Task: estimate the ωB97X-D3(BJ) result for gaseous GeMe3(OSiH3) (name: trimethyl(siloxy)germane).
Answer: q_Hirshfeld(Ge) 0.49 e, Hirshfeld charge on each CH3 ligand -0.07 e and Hirshfeld charge on the siloxo ligand -0.28 e

Q: What does r2SCAN+rVV10 give for w-Zn₀.₅₈₃Mg₀.₄₁₇O with a 180° domain wall on (101̄0) (IDB*-type inversion domain wall (zigzag), one random occupation of a 216-site cell)?
A: The mean bond length dav of Zn away from the domain wall is 1.973 angstrom, the mean bond length dav of Mg away from the domain wall is 1.962 angstrom, the lav(Zn), domain wall is 1.972 angstrom and the lav(Mg), domain wall is 1.958 angstrom.

Task: estimate the r2SCAN+rVV10 result for HfO₂ in the polar orthorhombic Pca2_1 structure with La replacing 6.25% and Ce replacing 3.12% of the cations, charge-balanced by vacancies on 1.56% of the O sites (zero external stress, one special quasi-random Hf₂₉La₂CeO₆₃ cell, domain-wall-free switching with interchange of the spacer and polar layers) (remark: another path to the same state is lower).
Answer: volume per cation site at the transition state 35.91 Å3 and computed band gap (at the transition state) 2.42 eV

Task: estimate the r2SCAN+rVV10//rev-vdW-DF2 result for O adatom on Ru(0001) precovered with 9.8 CO per nm² (surface cell area 1.02 nm²) (remark: the same calculation in rev-vdW-DF2 missed its lab check on clean surfaces).
Answer: formation energy w.r.t. H₂O(g) + H₂(g) -0.15 eV and weakening of adsorption relative to the clean surface (positive if weaker) 0.57 eV

Task: estimate the CCSD(T)//PBE0-D3(BJ) result for the gas-phase reaction MoHF4 → MoF3 + HF (remark: not checked against measurements; the products need a change of spin).
Answer: ΔH^‡(298 K), single step 148.6 kJ mol⁻¹

Q: What does LAK on r2SCAN geometries give for an O atom (neighbours In at 2.11 Å (which has 6 O), In at 2.13 Å (4 O), In at 2.26 Å (5 O); 2.68 Å from the defect) at an O vacancy (charge +1; the missing O was bonded to 3 In; nearest metals In at 2.1 Å, In at 2.1 Å, In at 2.1 Å, Ga at 3.5 Å and In at 3.8 Å) in amorphous In-Ga-Zn-O (In:Ga:Zn = 3:1:1) (remark: a learned potential made the glass; this form is never the stable one in HSE06)?
A: The l = 0 component of the spin population in the atom's PAW augmentation sphere is 0.009 electrons and the on-site p spin magnetisation within the PAW radius is 0.079 electrons.

Task: estimate the B2GP-PLYP-D3(BJ)//ωB97X-D3(BJ) result for the gas-phase dissociative ionization e⁻ + InMe2(StBu) → InMe(StBu) + CH3⁺ + 2 e⁻ (remark: not checked against measurements).
Answer: thermodynamic energy threshold E_thr at 0 K 12.35 eV

Q: What does rev-vdW-DF2 give for the surface reaction cyclo[CH(SiCl₂)CHCHCHCH](ads) → Cp(ads) + SiCl₂(ads) on δ-Ni₂Si(100) with Ni termination (b < a < c setting) (remark: this method missed its lab check)?
A: The intrinsic activation energy of the surface step, from the adsorbed reactant is 1.32 eV.

Q: What does r2SCAN-D4//ωB97X-D3(BJ) give for the gas-phase ion-pair formation e⁻ + CuCp(PMe3) → CuCp⁻ + PMe3⁺ + e⁻ (remark: not checked against measurements; a structure keeps a stray imaginary mode)?
A: The thermodynamic energy threshold E_thr at 0 K is 9.10 eV.

Q: What does RPBE//r2SCAN+rVV10 give for the etch step HBr(g) → Br (on 3 Cu) + H (on 3 Cu) (HBr breaking its H-Br bond) on clean Cu(111) (0.88 nm² surface cell) (remark: not checked against measurements)?
A: The energy of adsorption before the reaction step (negative if bound) is 0.18 eV and the ΔE from the separated reactants to the product is -0.92 eV.

Q: What does transition-state theory on ωB97M-V//PBE0-D3(BJ) give for the gas-phase reaction Sn(OtBu)4 → Sn(OH)(OtBu)3 + Me2C=CH2 (remark: not checked against measurements)?
A: The log10 of the first-order rate coefficient at the high-pressure limit, in s⁻¹, at 200 °C is -11.8, the log10 of the first-order rate coefficient at the high-pressure limit, in s⁻¹, at 300 °C is -7.2 and the log10 of the first-order rate coefficient at the high-pressure limit, in s⁻¹, at 400 °C is -3.9.

Q: What does r2SCAN+rVV10 give for the reaction HfCl4 → HfCl3* + Cl* (opening one of the surface's Si-O bonds) on a-SiO₂ substrate with 4.1 Si-CH₃ sites per square nanometre (1.45 nm² supercell) (remark: may include the release of crowding strain; one patch of a glass that a learned potential made; the slab may have a lower form)?
A: The d_Hf-O (new bond, product state) is 1.89 angstrom and the d_Cl-Si (new bond, product state) is 2.05 angstrom.

Task: estimate the transition-state theory on r2SCAN+rVV10 result for the reaction H* + H* → H2(g) (recombinative desorption) at two bonded surface atoms (Si-H and C-H) on H-covered 4H-SiC(11-20) (1.07 nm² cell) (remark: this method missed its lab check on barriers).
Answer: log k (base 10, s⁻¹), 1100 °C 1.2, log k (base 10, s⁻¹), 1350 °C 3.2 and log k (base 10, s⁻¹), 1600 °C 4.6

Q: What does scalar-relativistic r2SCAN give for an isolated pair of neutral Cl and Ru atoms (lowest electronic state found, relative to the separate atoms) (remark: not checked against measurements)?
A: The pair interaction energy at an interatomic distance of 0.25 Å is 8045.6 eV, the pair interaction energy at an interatomic distance of 0.3 Å is 5322.0 eV, the pair interaction energy at an interatomic distance of 0.35 Å is 3704.3 eV, the pair interaction energy at an interatomic distance of 0.4 Å is 2584.9 eV, the pair interaction energy at an interatomic distance of 0.45 Å is 1845.7 eV and the pair interaction energy at an interatomic distance of 0.5 Å is 1356.1 eV.

Task: estimate the r2SCAN-D4//PBE0-D3(BJ) result for the gas-phase reaction SiH2(PH3) → SiH2 + PH3 (remark: not checked against measurements).
Answer: bond strength as the dissociation enthalpy at T = 298 K 126.1 kJ mol⁻¹

Task: estimate the HSE06-D3(BJ)//r2SCAN+rVV10 result for the reaction CH3* + H* → CH4(g) (recombinative desorption) at two bonded surface atoms (Ga-CH3 and As-H) on otherwise uncovered (110) surface of Al₀.₅Ga₀.₅As (1.36 nm² surface cell) (remark: r2SCAN+rVV10 missed its lab check on barriers; a higher saddle may lie on the way; one random arrangement of the alloy).
Answer: forward activation energy 1.61 eV and ΔE‡_rev (adsorbed products) 1.94 eV

Q: What does PBEsol on HSE06 geometries give for silver replacing gallium in InGaZnO₄ (P2/m) (Ga and Zn ordered in rows, charge -1, spin 1/2, about Cs symmetry, nucleus: Zn with 5 O at 2.00 to 2.13 Å, 3.12 Å from the atom with the most spin, mean of 2 alike)?
A: The CQ(⁶⁷Zn) is -10.7 MHz and the ∫(ρ↑ − ρ↓) dV over the atom's Voronoi cell is 0.000 electrons.

Q: What does r2SCAN+rVV10//rev-vdW-DF2 give for CHC adlayer on Al-terminated Al₃Ta(110) (surface cell area 1.4 nm²) (remark: not checked against measurements)?
A: The mean formation energy per adsorbate at 0.7 per nm², against CH₄(g) and H₂(g) is 3.60 eV.

Task: estimate the LDA on rescaled PBEsol geometries result for the (3 2 1̄) face of MoSi₂ (C11b structure, unreconstructed, vicinal to (110), third lowest-energy edge termination in PBEsol at midway chemical potentials, whose least coordinated atom is Mo with 5 neighbours, with 1 fewer Si atom per period than the crystal and its terraces would have) (remark: not checked against measurements).
Answer: surface formation energy (chemical potentials midway between the pure elements' limits) 3.05 J m⁻²

Task: estimate the DFT-r2SCAN result for face-centred cubic iridium (100) with a thin melt-quenched TiN cap layer (44 atoms/nm² layer, averaged over 2 samples, 118 Å² surface cell) (remark: not checked against measurements; a learned potential made the layer; so thin a layer can crystallize, which makes the result depend on the cell).
Answer: share of surface-reflected electrons that conserve k∥ 0.45 and interband reflection probability of electrons 0.38

Task: estimate the transition-state theory on HSE06-D3(BJ)//r2SCAN+rVV10 result for the reaction SiHCl3 → SiHCl2* + Cl* (opening one of the surface's Si-Ge bonds) on Cl-covered Si₀.₅Ge₀.₅(100)-(2×1) in which both atoms of every dimer carry one Cl each (10 Pa gas pressure, 1.22 nm² cell) (remark: r2SCAN+rVV10 missed its lab check on sticking probabilities; a lower path may exist; one random arrangement of the alloy; with estimated vibrations).
Answer: common logarithm of the forward reaction rate coefficient (per second, from the adsorbed state) at 250 °C -14.2

Task: estimate the DD-r2SCAN result for rhodium replacing hafnium in monoclinic HfO₂ (spin state with total moment 0 μB for defect charge -1 and 1 μB for defect charge -2).
Answer: configuration coordinate displacement ΔQ for the -1/-2 transition 2.66 amu^½ Å and max. atomic displacement, -1/-2 0.32 angstrom

Q: What does DD-r2SCAN give for Sr on Ga's site in wurtzite GaN (P63mc) (net spin 2 μB at charge +1 and 1 μB at charge 0) (remark: the carrier changes its orbital on the way; such barriers missed their lab check, and real ones can be far lower)?
A: The nonradiative hole capture barrier in the Marcus approximation, charge state 0 before capture is 0.00 eV.

Q: What does LAK on r2SCAN geometries give for an O atom (bonded to 3 Ga; 3.52 Å from the defect) at an O vacancy holding one H (charge +1; as H on metal; the missing O was bonded to 3 Ga; nearest metals Ga at 1.8 Å, Ga at 2.0 Å, Ga at 2.9 Å, Ga at 3.0 Å and Ga at 3.4 Å) in amorphous Ga2O3 (remark: such values missed their lab check; a learned potential made the glass)?
A: The C_Q (e²qQ/h) of ¹⁷O is 4.19 MHz.

Task: estimate the rev-vdW-DF2 result for RhCl on Rh(111).
Answer: Bader charge on the adsorbate (net) -0.21 e, adsorbate-induced work function change, one adsorbate per 1.01 nm² -0.11 eV and highest harmonic wavenumber of the adsorbate 238 cm^-1

Q: What does transition-state theory on ωB97M-V//r2SCAN+rVV10 give for the reaction C5H7O2* + H2 → Hacac + H* at a full inhibitor layer of acetylacetone (enol) (bound by Hacac + OH* → C5H7O2* + H2O; 3.0 per nm²) on hydroxylated monoclinic ZrO2(-111), with 4.5 bridging OH per nm² (1.33 nm² cell, gas at 10 Pa) (remark: r2SCAN+rVV10 missed its lab check on layers' densities and losses)?
A: The Arrhenius activation energy of the reaction from the adsorbed state at 250 °C is 2.35 eV, the common logarithm of the forward reaction rate coefficient (per second, from the adsorbed state) at 250 °C is -10.9, the log10 kr (reverse reaction, kr in s⁻¹) at 250 °C is 12.4, the activation energy from the local Arrhenius slope for gaseous product desorption at 250 °C is 0.69 eV, the log10 of the first-order rate constant for desorption of the gaseous product in s⁻¹ at 250 °C is 12.3 and the decadic logarithm of the reaction probability per incident molecule at 250 °C is -24.9.

Task: estimate the BEEF-vdW + harmonic transition-state theory on rescaled rev-vdW-DF2 geometries and vibrations result for H migration toward the Ni/Si-terminated (111) face of NiSi from just beneath it (axes b < a < c, 1.3 H atoms/nm², from its most stable site 2.15 to 4.3 Å deep to that up to 2.15 Å deep, no tunneling) (remark: not checked against measurements).
Answer: decimal logarithm of the rate constant k in reciprocal seconds at 200 °C 10.5, decimal logarithm of the rate constant k in reciprocal seconds at 300 °C 11.0 and decimal logarithm of the rate constant k in reciprocal seconds at 400 °C 11.3

Q: What does DFT-PBEsol give for nitrogen replacing silicon in C54 TiSi₂ (Fddd) (remark: not checked against measurements)?
A: The lowest principal value of the force dipole tensor (positive when it dilates the crystal) is -12.3 eV, the intermediate principal elastic dipole component (sign convention: positive = expansive) is -4.9 eV and the largest principal value of the elastic dipole tensor (positive for lattice expansion) is -0.8 eV.

Task: estimate the DFT-PBEsol result for Chevrel-phase LuMo₆Se₈ (r2SCAN lattice parameters and atomic positions).
Answer: specific Sharvin conductance, (0001) plane 0.232 ×10¹⁵ S/m², specific Sharvin conductance, (101̄0) plane 0.0982 ×10¹⁵ S/m², specific Sharvin conductance, (112̄0) plane 0.0989 ×10¹⁵ S/m² and specific Sharvin conductance, (101̄1) plane 0.151 ×10¹⁵ S/m²

Q: What does binary-encounter-Bethe (BEB) theory on Hartree-Fock orbitals with an ωB97M-V threshold give for gaseous Ga(C5Me5)Me2 (name: dimethyl(pentamethylcyclopentadienyl)gallium) (remark: not checked against measurements)?
A: The total electron impact ionisation cross-section at 50 eV is 31.5 Å², the total electron impact ionisation cross-section at 70 eV is 33.3 Å², the total electron impact ionisation cross-section at 100 eV is 32.3 Å², the total electron impact ionisation cross-section at 200 eV is 25.6 Å², the total electron impact ionisation cross-section at 500 eV is 15.1 Å² and the total electron impact ionisation cross-section at 1000 eV is 9.23 Å².

Task: estimate the harmonic transition-state theory on r2SCAN+rVV10//rev-vdW-DF2 result for AlBr₂I_ad → AlBrI_ad + Br_ad on Al-terminated γ-TiAl (110) (remark: the same calculation in rev-vdW-DF2 missed its lab check on barriers; the slab's lower magnetic state isn't used).
Answer: log10 kf(200 °C) in s⁻¹ 11.5, log10 kf(300 °C) in s⁻¹ 11.7, log10 kf(400 °C) in s⁻¹ 11.8, log10 of the reverse rate constant in s⁻¹ at 300 °C, per site at unit coverages 11.7 and log10 γ at 300 °C, γ = reaction probability per gas-surface collision 0.0

Task: estimate the DFT (LDA) result for (Y, Al) co-substituted perovskite SrTiO₃ (2 Y on Sr sites and 2 Al on Ti sites per 8 formula units) (monodomain at 0 K and constant strain, one unstressed quasi-random configuration, SG P1, pseudocubic lattice parameters a ≤ b ≤ c) (remark: the same calculation in r2SCAN+rVV10 missed its lab check; the cell is polar, so this may be a frozen ferroelectric's response; omits the quantum motion that keeps real SrTiO3 non-polar).
Answer: large-signal permittivity along a over ±1 MV/cm 72.4, change in a-axis polarization from 0 to 1 MV/cm for the field polarity with the smaller response 5.86 μC cm⁻², stored energy density ∫E dP from 0 to 1 MV/cm along a, in the stiffer sense 2.78 J/cm³, a-axis polarisation induced by a field of 1 MV/cm in the more polarisable sense 6.77 μC cm⁻² and dielectric energy density under 1 MV/cm applied in the more polarizable sense along a 3.34 J/cm³